First-principles data

DFT-PBEsol run on Ca₂LaTaO₆ (No. 148), at the lattice parameters of Sr₂LaTaO₆ finished: static dielectric constant ε0 = 34.2 [expt.: unstrained Ca2LaTaO6 (P21/c): static permittivity 23 (ceramic, at microwave frequency)]
DFT-r2SCAN run on Li₃AgCl₄ (No. 160), (0001) in-plane biaxial strain of +2% finished: unit-cell parameter a = 3.991 Å, c = 38.89 Å, density = 2.511 g cm⁻³, avg. NN distance rNN = 2.389 Å, d_min(Li–first shell) = 2.357 Å, longest Li bond length in the first coordination shell = 2.419 Å
rSCAN run on Ba₂ZrPtO₆ (No. 225) finished: theoretical VBM–CBM gap = 1.94 eV
optB88-vdW run on ordered Ga₀.₅Al₀.₅As₀.₅Sb₀.₅ (No. 160), (0001) in-plane biaxial strain of -1% finished: ΔE vs. the undeformed cell = 1.976 meV atom⁻¹, mean in-plane stress σ∥ (positive = tensile) = -1.156 GPa
MACE-MPA-0 (machine-learned potential) run on In₅AlAs₂Sb₄ (No. 156) finished: elastic stiffness constant C44 = 16.02 GPa, ν_VRH = 0.316, Vickers hardness (empirical model) = 2.824 GPa, longitudinal wave speed cL in a polycrystal = 3.654 km/s, transverse wave speed cT in a polycrystalline solid = 1.895 km/s, Debye temperature ΘD from the average sound velocity = 197.1 K
DFT-PBEsol run on TiNbGa₆ (No. 123) finished: density of electronic states g(E) within roughly 0.2 eV on either side of the Fermi level = 0.229 states/eV per atom, VRH shear modulus G = 94.71 GPa, polycrystalline Young's modulus (Hill) = 227.1 GPa, elastic stiffness constant C11 = 239.7 GPa, elastic stiffness constant C12 = 100.6 GPa, elastic stiffness constant C13 = 51.56 GPa
optPBE-vdW run on Sc₃In₂GaN₆ (No. 156) finished: reciprocal of the direction-averaged inverse hole effective mass = 0.689 m_0, VRH shear modulus G = 48.82 GPa, polycrystalline Young's modulus (Hill) = 130.4 GPa, elastic stiffness constant C11 = 214.1 GPa, elastic stiffness constant C12 = 109.1 GPa
DFT-PBEsol run on PbSbO₂I (No. 11) finished: static dielectric constant ε0 = 24.9
DFT-r2SCAN run on Zn₂Cd₄SeTe₅ (No. 156) finished: lowest zone-centre optic mode frequency (negative when imaginary) = 20.49 cm-1
HSEsol run on CrB-type YGe (Cmcm), +0.8% biaxial strain in the (001) plane finished: atomic volume = 22.3 Å³/atom
TM run on YTiO (No. 129) finished: formation enthalpy = -1.99 eV/atom
MACE-MPA-0+D3(BJ) (machine-learned potential) run on Sb4Se4TeS (P2/m) (remark: without LO-TO splitting) finished: top zone-centre optical mode = 207 cm-1
DFT-PBEsol run on CoPt₈ (No. 139), under 5 GPa pressure (remark: doubtful: two programs disagree under PBEsol) finished: total magnetic moment per atom = 0.43 μ_B/atom
DFT-PBEsol run on FeTiF6 (P-1), on the lattice of MnTiF6 finished: avg. NN distance rNN = 1.900 Å, avg. NN distance at the Fe site (6 neighbors) = 2.006 Å
MACE-MPA-0 (machine-learned potential) run on Hf2SiC (P63/mmc) finished: bulk modulus = 165 GPa
PBEsol+D3(BJ) run on Na2CdBr4 (Cmmm) (remark: doubtful) finished: reciprocal of the direction-averaged inverse hole effective mass = 1.555 m_0